With r²SCAN, we obtain for In1 Pt1 Zr2 (space group P4/mmm) a closest Zr–Pt contact distance of 2.89 Å and an In–In nearest-neighbor distance of 3.10 Å.

With r²SCAN, we obtain for Rh5 Si2 Y1 (space group Immm) an electric field gradient (EFG) V_zz at yttrium nuclei of 4.44 ×10²¹ V/m², an asymmetry parameter of the electric field gradient at Y of 0.34, an electric field gradient (EFG) V_zz at silicon nuclei of 2.97 ×10²¹ V/m² and an asymmetry parameter of the electric field gradient at Si of 0.54.

With r2SCAN+U, we obtain for Ba3 Cr2 O9 Zr1 (space group C2) a ∂E_g/∂p of -6.4 meV/GPa, a calculated bandgap volume deformation potential α_V of 0.96 eV, a calculated rate of change of the minimum vertical gap with the natural logarithm of volume of 0.92 eV, a d ln μ/d ln V of the magnetic moment μ of 0.43 and a bulk modulus −V(∂P/∂V) of 151 GPa.

With r2SCAN+rVV10, we obtain for Br3 Ca1 In1 (space group Cmcm) an average partial charge on calcium by Bader partitioning of 1.56 e, an average partial charge on indium by Bader partitioning of 0.75 e and an average partial charge on bromine by Bader partitioning of -0.77 e.

Calculations on Ti2TaNb3 (space group P-1) with r²SCAN yield an electric field gradient (EFG) V_zz at tantalum nuclei of 3.13 ×10²¹ V/m², an asymmetry parameter of the electric field gradient at Ta of 0.59, a magnitude of C_Q(Ta) of 240 MHz and a highest zero-field quadrupole resonance frequency of the Ta nuclei of 49.5 MHz.

Calculations on ScHfPtZn (space group F-43m) with r²SCAN yield a Drude plasma frequency of 4.81 eV, a √⟨v_F²⟩ of 4.37 ×10⁵ m/s and a product of resistivity and mean free path of 9.89 ×10⁻¹⁶ Ω m².

Calculations on Mg4 Zn1 (space group I4/m) with r²SCAN yield a stiffness coefficient c16 of 15.9 GPa.

Calculations on B3 Gd2 Na3 O9 (space group Amm2) with r²SCAN yield a closest B–O contact distance of 1.36 Å, a closest Na–O contact distance of 2.30 Å and a closest Gd–O contact distance of 2.33 Å.